First-principles data

crystal & space group & system & theory & remark & result \\
\hline
Sn impurity at the bcc Mo Σ7 (321)[$\bar{1}$11] symmetric tilt GB & - & 0.93 nm² per solute atom & DFT-PBEsol & only its sign in r2SCAN was checked against measurements & Rice-Wang change in the work of separation per solute atom (negative if embrittling) (solute left where the cleavage finds it) -1.21 eV \\
polar Pca2₁ phase of HfO$_{2}$ with 25 cat.% Ti & - & unstressed, one Hf$_{24}$Ti$_{8}$O$_{64}$ SQS, uniform polarization inversion, SA-type oxygen displacement across the cation planes, Pbcm structure on the path & DFT-PBEsol & the same calculation in r2SCAN+rVV10 missed its lab check; real films switch at far lower fields & intrinsic coercive field from the path's steepest slope (forward) 14.8 MV/cm; intrinsic coercive field from the path's steepest slope (backward) 14.8 MV/cm \\
A-type La$_{2}$O$_{3}$ & - & defect pair of an Al atom occupying a La lattice site and the O self-interstitial, lowest-energy structure taken separately for each charge & DD-r2SCAN & the supercell may bias an open shell's anisotropy; not checked against measurements & slope of the formation energy with tensile biaxial strain in the (001) plane (charge +1, Fermi level at the valence band top) 217 meV/%; slope of the formation energy with tensile strain under uniaxial stress along [100] (charge +1, Fermi level at the valence band top, minimum over orientations) -37 meV/%; slope of the formation energy with tensile strain under uniaxial stress along [100] (charge +1, Fermi level at the valence band top, maximum over orientations) 86 meV/% \\
2H-WSe$_{2}$ & P6$_{3}$/mmc & Ti atom occupying a W lattice site & r2SCAN+rVV10 with HSE06 band edges & a lower state may be missing; this method missed its lab check & highest stable charge 0.00 e \\
AlMe3 adsorbed on hydroxylated β-Ga2O3(010), with 5.8 terminal OH and 5.8 bridging OH per nm² & - & coverage 0.73 per nm², intact & rev-vdW-DF2//r2SCAN+rVV10 & not checked against measurements; at best metastable, as a reacted form is lower in r2SCAN+rVV10 & adsorption energy (against half a free Al2Me6 molecule) -0.87 eV \\
Si$_{0.5}$Ge$_{0.5}$(100)-(2×1) with its dimer atoms each bearing one Cl & - & etch step (*Ge)GeCl3 + Cl(g) → *Ge• + GeCl4(g) (Cl• breaking the last Ge-Ge back bond; once the site has reacted with 2 Cl2), one Ge at the site starts with bonds of 2.17, 2.17 and 2.18 Å to Cl and 2.57 Å to another Ge, simulation cell of 1.22 nm² & r2SCAN+rVV10 & not checked against measurements; includes the strain of a crowded layer; one random arrangement of the alloy & desorption energy of the gaseous product 0.34 eV \\
InGaZnO$_{4}$ (amorphous, quench rate = 270 K/ps) & - & In atom (bonded to 5 O and 1 H; to 6 O without the defect; 2.21 Å from the defect) at an O vacancy holding one H (charge -1; as H on metal; the missing O was bonded to 2 In, 1 Ga and 1 Zn; nearest metals Ga at 1.8 Å, Zn at 1.9 Å, In at 2.3 Å, In at 3.5 Å and In at 3.6 Å) & HSE06 on r2SCAN geometries & such values missed their lab check, which had only other elements; a learned potential made the glass; metals trap two of the electrons, and in HSE06 such forms are almost never as stable as charge +1; includes a lasting rearrangement of the glass & quadrupole coupling C_Q of ¹¹⁵In 214 MHz \\
amorphous SiO$_{2}$ surface with 4.1 OH groups per nm² & - & band of the O-H stretch of hydrogen-bonded OH bonded to Si (one mode per cell) at the reacting site after the step O-H* + O-MoCl4* → (O)2MoCl3* + HCl (earlier: MoCl5 binds at O-H and loses Cl as HCl), supercell cross-section 1.5 nm² & r2SCAN+rVV10 & not checked against measurements; one small patch, and a learned potential made the glass; the product may have lower forms & infrared intensity (per cell, field normal to the surface) 26 km/mol \\
solution-phase oxidation by HO$_{2}$⁻ of the Si–Si linkage in SiHF$_{2}$–SiH$_{3}$ (a cluster mimicking silicon, with water as solvent) & - & 3 further explicit waters, etchant at 1 mol/L, a second alternative to the lowest path found, multistep oxidation & DLPNO-CCSD(T)/CBS//B3LYP-D4 plus ωB97M-V/SMD solvation & this method missed its lab check; rough, as a constrained structure stands in for a saddle & Gibbs energy barrier at 25 °C (largest rise from the reactants or any minimum reached first) 83.8 kJ/mol \\
freestanding (010)-oriented ZrO$_{2}$ thin film 6 cation layers thick, cut from the ferroelectric orthorhombic Pca2_1 phase & - & P ∥ c, 2 × (O → 2 F) per face, 27 Å² cell & r2SCAN+rVV10 & not checked against measurements; it may have no barrier to the lower form; only metastable & effective coordination number in cation layer 1 (counted from the face with the higher vacuum level) 6.3; effective coordination number in cation layer 2 (counted from the face with the higher vacuum level) 6.8; effective coordination number in cation layer 3 (counted from the face with the higher vacuum level) 6.7; effective coordination number in cation layer 4 (counted from the face with the higher vacuum level) 6.7; effective coordination number in cation layer 5 (counted from the face with the higher vacuum level) 6.4; effective coordination number in cation layer 6 (counted from the face with the higher vacuum level) 6.6 \\
gas-phase dissociation Htfac⁻ → CF3C(OH)CHC(O)CH2⁻ (rearranged) + H & - & parent molecule: trifluoroacetylacetone (enol) & ωB97M-V//ωB97X-D3(BJ) & not checked against measurements & dissociation energy at 0 K 1.89 eV \\
Nb & Im$\bar{3}$m & H interstitial defect, H absorbed from H$_{2}$ gas into its preferred site, coordinated to 4 Nb & DFT (r2SCAN) & - & solution energy (without zero-point energy) -0.49 eV; solution energy (with zero-point energy) -0.39 eV \\